Calculated properties

r²SCAN run on lanthanum gadolinium oxide LaGdO3 in Pnma finished: theoretical density = 7.24 g/cm^3, formation energy ΔE_cp relative to the most competing phases = 36 meV/atom, E_coh per atom = 6.96 eV/atom
r2SCAN+rVV10 run on copper beryllium indium telluride CuBe2InTe4 in I-4 finished: theoretical density = 5.68 g/cm^3, formation energy ΔE_cp relative to the most competing phases = 17 meV/atom, E_coh per atom = 3.45 eV/atom
r²SCAN run on Li4Sc3Zr7Ir8Cu3Sn6Sb4 in P2 finished: theoretical density = 9.54 g/cm^3, formation energy ΔE_cp relative to the most competing phases = 63 meV/atom, E_coh per atom = 5.28 eV/atom
PBEsol run on strontium bismuth copper oxide Sr3Bi2Cu2O8 in Ccc2 finished: theoretical density = 6.75 g/cm^3, formation energy ΔE_cp relative to the most competing phases = 23 meV/atom, density of states at the Fermi level = 0.13 per eV per atom
r²SCAN run on tantalum niobium carbide TaNbC2 in Fd-3m finished: theoretical density = 11.06 g/cm^3, formation energy ΔE_cp relative to the most competing phases = 17 meV/atom, E_coh per atom = 8.07 eV/atom, density of states at the Fermi level = 0.35 per eV per atom
r²SCAN run on lanthanum iridium silicide LaIrSi in P213 finished: theoretical density = 9.05 g/cm^3, formation energy ΔE_cp relative to the most competing phases = -68 meV/atom, E_coh per atom = 6.34 eV/atom, density of states at the Fermi level = 0.31 per eV per atom
r²SCAN run on lanthanum scandium germanide LaSc3Ge2 in P4/nmm finished: theoretical density = 4.95 g/cm^3, formation energy ΔE_cp relative to the most competing phases = 49 meV/atom, E_coh per atom = 4.74 eV/atom, density of states at the Fermi level = 0.54 per eV per atom
r²SCAN run on rubidium gold oxide Rb3AuO in Pnma finished: theoretical density = 4.68 g/cm^3, formation energy ΔE_cp relative to the most competing phases = 19 meV/atom, E_coh per atom = 2.45 eV/atom
r²SCAN run on barium molybdenum oxide Ba4Mo3O10 in I4/mmm finished: theoretical density = 6.81 g/cm^3, formation energy ΔE_cp relative to the most competing phases = 2 meV/atom, E_coh per atom = 5.81 eV/atom, density of states at the Fermi level = 0.29 per eV per atom
r²SCAN run on Ge2Ta9S6 in P-62m finished: theoretical density = 10.62 g/cm^3, formation energy ΔE_cp relative to the most competing phases = 109 meV/atom, E_coh per atom = 6.47 eV/atom, density of states at the Fermi level = 0.54 per eV per atom
r²SCAN run on Cs3Co2NbN4 in P-1 finished: theoretical density = 4.79 g/cm^3, E_coh per atom = 4.09 eV/atom
r2SCAN+rVV10 run on HgAl2S4 in P-42c finished: theoretical density = 4.07 g/cm^3, formation energy ΔE_cp relative to the most competing phases = 11 meV/atom, E_coh per atom = 3.91 eV/atom [experiment: HgAl2S4 (tetragonal, chalcopyrite type, I-4): density 4.11 g/cm³ (X-ray density)]
r²SCAN run on lanthanum oxide La3O in I4/mmm, ISPIN = 1 finished: theoretical density = 6.57 g/cm^3, E_coh per atom = 5.13 eV/atom, density of states at the Fermi level = 1.199 per eV per atom
r2SCAN+rVV10 run on Ti2CCl2 in R-3m finished: theoretical density = 3.84 g/cm^3, formation energy ΔE_cp relative to the most competing phases = -101 meV/atom, E_coh per atom = 5.70 eV/atom, density of states at the Fermi level = 0.31 per eV per atom
r2SCAN+rVV10 run on CaSb2Te4 in R-3m finished: theoretical density = 5.72 g/cm^3, formation energy ΔE_cp relative to the most competing phases = 39 meV/atom, E_coh per atom = 3.15 eV/atom
r²SCAN run on Y-Ni-Ag compound Y2NiAg2 in I4/mmm finished: theoretical density = 7.35 g/cm^3, formation energy ΔE_cp relative to the most competing phases = 55 meV/atom, E_coh per atom = 4.01 eV/atom, density of states at the Fermi level = 0.54 per eV per atom